Si3≡C• dangling bond near the SiO$_2$/4H-SiC(1$\bar{1}$00) interface, 0.2 Å into the 4H-SiC from interface 1, total charge 0, reaction: C• + H2 → C-H + H
functional: r2SCAN meta-GGA
remark: one path at one site in one model; the same calculation in HSE06 missed its lab check
E$_{IS}$ relative to neutral DB + H$_2$(g): -0.02 eV
energy of the transition state with respect to the neutral dangling bond plus free H$_2$: 0.49 eV
formation energy of the final state from the neutral dangling bond and gas-phase H$_2$: 0.10 eV
reaction energy for infinitely separated reactants and products: 0.18 eV

an N dangling bond (backed by two Al and one Ga) near the interface of Si3N4 on the polar faces of Al0.25Ga0.75N, 0.8 Å into the Al0.25Ga0.75N from interface 2, the N face, (000-1), of Al0.25Ga0.75N against Si3N4, total charge 0, reaction: N• + H2 → N-H + H
functional: HISS
remark: one path at one site in one model; the released atom ends up bonded, not free; the start is hardly a minimum; not checked against measurements
E$_{IS}$ relative to neutral DB + H$_2$(g): 0.35 eV